First-principles data

With r²SCAN on r²SCAN+rVV10 geometries, we obtain for a Ti atom (in C6H18N3Ti; bonded to 3 N, and to 3 O of the surface) of the adsorbed product of the step O-H* + Ti(NMe2)4 → O-Ti(NMe2)3* + HNMe2 on (010) β-Ga2O3 hydroxylated to 5.8 bridging and 5.8 terminal OH/nm² (adsorbed at an areal density of 0.73/nm²) (remark: the product may have lower forms) a ground-state Bader charge of Ti of 2.16 e, a Bader charge on Ti in the core-hole state, including the charge of the hole of 1.91 e and a Bader electrons gained by the adsorbate upon core-hole creation (overestimates the charge transfer) of 0.38.
Calculations on the aqueous reaction Si(CH3)2(CH2Cl)(OSiH3) + HF → SiF(CH3)2(CH2Cl) + SiH3(OH) (undissociated molecules at 1 mol/L in pure water, no explicit solvent) with PBE0-D3(BJ)/SMD//B3LYP-D4 (remark: checked against only a few measurements; the continuum hydrates HF too weakly) yield a ΔG of reaction (25 °C) of -29.1 kJ mol⁻¹.
Calculations on an O atom (bonded to 2 Si at 1.59 to 1.61 Å with an angle of 137°; 3.7 Å from the defect's centre; 3.1 Å into the amorphous SiO2 from the interface at the Si face (0001) of 4H-SiC) at a Si dangling bond (backed by three C) with added F (charge 0; at the interface at the Si face (0001) of 4H-SiC) in a stack of SiO2 (nitrided) on SiC (4H polytype, polar planes) with HSE06 ΔSCF (remark: atoms' shifts narrowly missed their lab check; one small model of the interface) yield an O 1s core-level shift with respect to the mean binding energy in the interior of a-SiO2 without the defect of -0.33 eV.
With B3LYP-D4/C-PCM, we obtain for the initial intermediate in the rupture of the Si-N bond of Si(NHSiH3)F2-NHSiH3, a molecular model of silicon nitride, by the H2PO4⁻ anion in water (3 further explicit waters, etchant at 1 mol/L, associative path; at this point: adduct) a Si–N_LG distance (LG: leaving group) of 1.747 Å, a length of the new Si-O bond of 1.711 Å and an angle between the newly bound group and the leaving group at the reaction center of 115 deg.